{"compound": "YCuOSe", "space_group": "P4/nmm", "method": "r²SCAN", "hole effective mass (harmonic mean over directions) [m_0]": 0.662}
{"compound": "Al3VMn2", "space_group": "No. 123", "method": "GGA-PBEsol", "magnetic moment per atom [μ_B/atom]": 0.82}
{"compound": "lead antimonate (Pb2Sb2O7)", "space_group": "No. 12", "system": "lattice fixed to that of Ca2Sb2O7", "method": "Hartree-Fock", "calculated bandgap energy [eV]": 9.23}
{"compound": "InPO2", "space_group": "No. 166", "method": "HSE", "stiffness matrix element C33 [GPa]": 346.5, "stiffness matrix element C44 [GPa]": 53.63, "Hill-averaged Poisson ratio": 0.318, "isotropic aggregate VP [km/s]": 6.398, "polycrystalline transverse sound velocity [km/s]": 3.306, "Debye temperature from elastic constants [K]": 460.6}
{"compound": "ZnCd3Se2Te2", "space_group": "Cmm2", "method": "LAK", "remark": "doubtful: it includes the strain energy of another functional's geometry", "enthalpy of formation [eV atom⁻¹]": -0.69}
{"compound": "SnGeO4", "space_group": "P2/c", "method": "GGA-PBEsol", "lowest optical-branch frequency at the BZ center (negative for an imaginary mode) [cm⁻¹]": 146.5, "mean phonon thermal conductivity κph at a temperature of 300 K [W/m·K]": 18.60, "orientation-averaged phonon thermal conductivity at 300 K for isotopically pure material [W/m·K]": 19.13}
{"compound": "Sr3Na3AsSb2", "space_group": "No. 189", "method": "rVV10", "volume [A^3/atom]": 30.8}
{"compound": "Zr4BiAs3Se4", "space_group": "Cm", "method": "OFR2", "remark": "doubtful: it includes the strain energy of another functional's geometry", "ZrAsSe–ZrBiSe mixing energy (Immm endmembers as reference) [meV atom⁻¹]": 7.398}
{"compound": "Sn3Pb7", "space_group": "No. 12", "method": "PET-OMat-S (machine-learned potential)", "volume [A^3/atom]": 30.9}
{"compound": "HgPb5S6", "space_group": "No. 164", "method": "r²SCAN", "calculated bandgap energy [eV]": 0.80}
{"compound": "Na2SbInTe4", "space_group": "P2/m", "method": "r²SCAN", "volume [A^3/atom]": 31.0}
{"compound": "AlAg4Y", "space_group": "No. 216", "method": "LDA", "remark": "doubtful: it includes the strain energy of another functional's geometry", "enthalpy of formation [eV atom⁻¹]": -0.19}